Calculated properties

crystal; space group; case; method; remark; result
zinc-blende Si₀.₅Ge₀.₅; -; defect pair of a Si-site vacancy and a B-for-Ge substitution, an ordered alloy, charge -1, spin 1, about C3v symmetry, nucleus: B with 3 Si at 2.04 Å, part of the defect, 4.22 Å from the atom with the most spin; r2SCAN on HSE06 geometries; "the ground state is unsure; in a test radical the isotropic part was over 25% off the all-electron value"; "isotropic ¹¹B hyperfine coupling constant 0.00 MHz; ¹¹B anisotropic hyperfine constant b (A∥ = a + 2b) -0.36 MHz"
α-quartz SiO₂; P3₂21; Be-for-Si substitution, charge -1, spin 1/2, about C1 symmetry, nucleus: O with 2 Si at 1.62 Å, 2.66 Å from the atom with the most spin; DD-PBE0 on HSE06 geometries; -; "Fermi contact hyperfine coupling a_iso of ¹⁷O -7.27 MHz; ¹⁷O dipolar hyperfine coupling T (A∥ = a_iso + 2T) -1.77 MHz; ¹⁷O quadrupole coupling constant -5.68 MHz; ∫(ρ↑ − ρ↓) dV over the atom's Voronoi cell 0.009 electrons"